Relaxed structures from a DFT study of P substituting for Mo at the coincidence interface of tetragonal MoSi2(110) with Ru(0001)

They can include metastable forms and reference structures, such as a clean host or a free molecule. Learned potentials proposed many of the starting structures, and made any amorphous part.

A slab (Mo41PRu76Si84), relaxed in r2SCAN with the first 40 atoms held:
202
Lattice="11.2827 3.9183 0 2.2264 11.755 0 0 0 32.8" pbc="T T F"
Ru 11.174 4.045 12.641
Ru 4.517 6.763 12.632
Ru 7.718 11.385 12.621
Ru 8.414 4.146 12.697
Ru 5.794 4.339 12.726
Ru 3.049 4.601 12.699
Ru 10.044 6.391 12.733
Ru 10.327 11.201 12.713
Ru 9.198 13.716 12.724
Ru 4.152 2.087 12.823
Ru 1.459 2.294 12.751
Ru 1.868 7.049 12.75
Ru 11.603 8.72 12.773
Ru 8.821 8.961 12.766
Ru 7.291 6.722 12.864
Ru 6.128 9.218 12.923
Ru 3.401 9.275 12.852
Ru 4.854 11.588 12.882
Ru 11.992 13.379 12.906
Si 9.343 4.796 14.847
Si 4.746 4.825 14.857
Si 2.537 6.048 14.893
Si 11.501 6.079 14.883
Si 4.74 10 14.894
Si 9.266 10.03 14.899
Si 9.257 12.56 14.854
Si 2.491 0.957 14.975
Mo 2.497 3.477 15.039
Mo 4.809 7.426 15.013
Si 2.464 8.647 14.961
Si 7.117 8.63 14.982
Mo 2.495 11.251 15.018
Mo 6.958 11.342 15.02
Mo 11.532 11.267 15.026
Si 4.84 2.19 15.078
Mo 7.038 3.479 15.077
Si 7.064 5.976 15.079
Mo 9.29 7.379 15.06
Si 11.446 14.008 15.076
Si 11.501 8.676 15.174
Ru 1.372 0.729 6.511
Ru 5.635 2.796 6.507
Ru 2.914 2.999 6.505
Ru 9.909 4.867 6.519
Ru 7.189 5.071 6.51
Ru 4.447 5.258 6.515
Ru 1.715 5.476 6.505
Ru 11.454 7.127 6.506
Ru 8.716 7.33 6.509
Ru 5.991 7.541 6.511
Ru 3.256 7.749 6.511
Ru 10.263 9.6 6.507
Ru 7.521 9.809 6.51
Ru 4.792 10.016 6.5
Ru 2.057 10.22 6.51
Ru 11.8 11.877 6.505
Ru 9.079 12.08 6.518
Ru 6.333 12.277 6.51
Ru 10.61 14.334 6.508
Ru 4.211 2.1 8.541
Ru 1.479 2.312 8.541
Ru 11.229 3.955 8.535
Ru 8.477 4.163 8.547
Ru 5.771 4.367 8.541
Ru 3.005 4.572 8.527
Ru 10.029 6.458 8.531
Ru 7.293 6.657 8.547
Ru 4.568 6.859 8.534
Ru 1.827 7.06 8.541
Ru 11.568 8.707 8.527
Ru 8.835 8.914 8.54
Ru 6.091 9.121 8.54
Ru 3.37 9.335 8.532
Ru 10.39 11.171 8.528
Ru 7.628 11.384 8.539
Ru 4.909 11.585 8.538
Ru 11.925 13.449 8.547
Ru 9.183 13.671 8.54
Ru 1.382 0.716 10.647
Ru 2.902 2.999 10.631
Ru 9.895 4.87 10.58
Ru 4.449 5.242 10.569
Ru 8.72 7.34 10.645
Ru 3.259 7.77 10.64
Ru 7.504 9.788 10.649
Ru 11.8 11.869 10.638
Ru 9.089 12.091 10.574
Ru 5.611 2.781 10.663
Ru 7.18 5.116 10.667
Ru 1.713 5.489 10.664
Ru 11.46 7.13 10.671
Ru 5.987 7.552 10.669
Ru 10.257 9.593 10.675
Ru 4.789 10.014 10.657
Ru 2.063 10.216 10.676
Ru 6.318 12.281 10.67
Ru 10.644 14.311 10.664
Si 1.383 2.816 17.25
Si 3.641 4.12 17.24
Si 8.167 4.117 17.246
Si 3.657 6.746 17.218
Si 5.895 8.042 17.246
Si 5.88 10.654 17.225
Si 10.406 10.655 17.242
Si 3.611 11.945 17.229
Si 8.12 11.956 17.224
Si 12.65 11.95 17.245
Mo 3.638 1.514 17.262
Si 5.927 2.827 17.279
Mo 1.395 5.432 17.268
Mo 5.894 5.434 17.274
Mo 10.425 5.419 17.277
Si 8.169 6.736 17.264
Si 10.381 8.026 17.298
Mo 3.637 9.339 17.258
Mo 8.139 9.36 17.261
Mo 10.395 13.243 17.266
Si 12.669 14.567 17.257
Si 4.763 2.155 19.514
Mo 2.517 3.47 19.525
Mo 7.039 3.464 19.525
Si 4.782 4.782 19.519
Si 9.303 4.779 19.512
Si 2.507 6.079 19.522
Si 7.015 6.075 19.513
Si 11.535 6.07 19.51
Mo 4.767 7.389 19.527
Mo 9.28 7.39 19.532
Si 2.519 8.696 19.509
Si 7.03 8.706 19.511
Si 11.555 8.702 19.518
Si 4.748 9.992 19.509
Si 9.264 9.997 19.518
Mo 2.496 11.3 19.527
Mo 7.012 11.308 19.526
Mo 11.532 11.302 19.53
Si 4.757 12.613 19.517
Si 9.278 12.615 19.513
Si 11.51 13.904 19.504
Mo 3.654 1.503 21.782
Si 1.397 2.815 21.778
Si 5.911 2.822 21.77
Si 3.635 4.114 21.776
Si 8.157 4.122 21.771
Mo 1.382 5.431 21.786
Mo 5.905 5.423 21.781
Mo 10.42 5.424 21.778
Si 3.65 6.742 21.779
Si 8.165 6.741 21.779
Si 5.887 8.039 21.779
Si 10.404 8.037 21.78
Mo 3.625 9.351 21.789
Mo 8.151 9.356 21.79
Si 5.895 10.659 21.79
Si 10.417 10.657 21.788
Si 3.616 11.95 21.791
Si 8.127 11.949 21.774
Si 12.65 11.95 21.787
Mo 10.398 13.262 21.793
Si 12.668 14.575 21.772
Mo 2.516 3.451 24.014
Mo 7.021 3.498 24.017
Si 4.776 4.804 24.047
Si 9.292 4.794 24.045
Si 7.007 6.105 24.049
Mo 4.764 7.408 24.012
Mo 9.286 7.391 24.015
Si 11.561 8.678 24.05
Si 9.261 12.65 24.01
Si 11.496 13.943 24.015
Si 4.762 2.17 24.052
Si 2.506 6.06 24.05
Si 11.523 6.059 24.065
Si 2.523 8.691 24.071
Si 7.044 8.714 24.067
Si 4.745 9.989 24.067
Si 9.275 9.984 24.073
Mo 2.475 11.291 24.061
Mo 7.036 11.326 24.062
Mo 11.531 11.309 24.081
Si 4.771 12.618 24.068
P 10.694 12.78 26.115
Mo 3.692 1.543 26.218
Si 8.046 4.304 26.249
Mo 1.422 5.347 26.184
Mo 10.362 5.391 26.211
Mo 5.883 5.488 26.186
Mo 3.613 9.321 26.217
Mo 8.195 9.354 26.217
Si 1.42 2.795 26.303
Si 5.829 3.012 26.256
Si 3.628 4.121 26.308
Si 3.707 6.721 26.315
Si 8.159 6.791 26.321
Si 10.409 7.928 26.322
Si 5.876 8.049 26.311
Si 3.642 11.977 26.348
Si 1.527 7.813 26.392
Si 10.52 10.392 26.393
Si 5.865 10.627 26.355
Si 7.928 11.824 26.442
Si 12.864 14.663 26.426
